Calculated properties

Calculations on a surface Hf atom (bonded to 6 O, and to P of the adsorbate; 1.1 Å below the adsorbate-free surface's top heavy atom) beside intact adsorbed PH3 on HfO<sub>2</sub>(001) (monoclinic, hydroxylated, bridging OH at 7.6 nm⁻²) (coverage 0.95 per nm²) with r2SCAN ΔSCF on r2SCAN+rVV10 geometries (remark: its lab check passed, but had no case like this; its calibration, in a metal, may not carry over; less sure for a transition metal in a compound) yield a core-level Hf 4f7/2 binding energy (from the vacuum level of the adsorbate-free surface, calibrated to one measured line) of 21.36 eV.
Calculations on gaseous GeF4(PMe3) (name: tetrafluoro(trimethylphosphine)germanium) with binary-encounter-Bethe (BEB) theory on G0W0 levels//ωB97X-D3(BJ) (remark: not checked against measurements) yield a total electron-impact ionization cross section at 100 eV of 19.2 Å², a total electron-impact ionization cross section at 200 eV of 16.2 Å², a total electron-impact ionization cross section at 500 eV of 10.0 Å² and a total electron-impact ionization cross section at 1000 eV of 6.19 Å².
Calculations on vacancy-assisted hafnium migration in trinickel silicide in Pm-3m, no. 221 (starting from Hf on Ni's site and a vacancy of Ni, whose lowest pair has Hf moved to Si's site) with PBEsol on r2SCAN geometries (remark: not checked against measurements; the host rearranges differently round the pair and the lone vacancy) yield a solute-vacancy binding energy (positive if they attract) of 0.59 eV.
Calculations on the reaction O-InMe2* + OH → O-InMe(OH)* + Me (ligand's substitution by a radical; following O-H* + InMe3 → O-InMe2* + CH4; the grafted In is bonded to one O and one OH of the surface) on hydroxylated cubic bixbyite In<sub>2</sub>O<sub>3</sub>(111) with 3.4 bridging OH groups per nm² (1.78 nm² cell) with r2SCAN+rVV10 yield a In-O distance at the transition state (a bond that the reaction forms) of 2.05 Å, a In-C distance at the transition state (a bond that the reaction breaks) of 2.32 Å and a lower bound on the transition state's imaginary frequency of 83 cm-1.
Calculations on a Pb<sub>Zn</sub> center in zinc-blende ZnS (net spin 1 μB at charge +1 and 0 μB at charge 0) with DD-r2SCAN (remark: such values missed their lab check) yield a vertical emission energy if radiative (electron capture at charge +1) of 2.10 eV, a vertical photoionization energy (electron release from charge 0) of 3.00 eV, a vertical emission energy if radiative (hole capture at charge 0) of 0.93 eV and a vertical photoionization energy (hole release from charge +1) of 1.83 eV.
With r2SCAN+rVV10, we obtain for a gain peak (mostly the umbrella of CH3 bonded to Si) in the infrared difference spectrum (after less before, reacting groups only, field normal to the surface, 20 cm-1 line width) of the step O-H* + SiMe3(NMe2) → O-SiMe3* + HNMe2 on AlN(10-10), with one OH on each top Al and one H on each top N (0.9 nm² cell) (remark: the product may have lower forms) a harmonic wavenumber of 1267 cm-1.
With transition-state theory with Eckart tunneling on ωB97M-V//ωB97X-D3(BJ), we obtain for the gas-phase protolysis TaH3Cp2 + PH3 → TaH3(PH2)Cp + CpH (remark: this method missed its lab check on rates) a log10 of the rate constant in cm³ molecule⁻¹ s⁻¹ (100 °C, high-pressure limit) of -47.0, a log10 of the rate constant in cm³ molecule⁻¹ s⁻¹ (200 °C, high-pressure limit) of -39.8, a log10 of the rate constant in cm³ molecule⁻¹ s⁻¹ (300 °C, high-pressure limit) of -35.1 and a log10 of the rate constant in cm³ molecule⁻¹ s⁻¹ (400 °C, high-pressure limit) of -31.7.
With r2SCAN+rVV10, we obtain for a gain peak (mostly the antisymmetric C-H stretch of CH3 bonded to Si) in the infrared difference spectrum (after less before, reacting groups only, field normal to the surface, 20 cm-1 line width) of the step SiMe3(NMe2) → SiMe3* + NMe2* on clean GaAs(110) (1.4 nm² cell) (remark: not checked against measurements; the product may have lower forms) an infrared intensity gained (per cell, as that of one line of the same height) of 10 km/mol.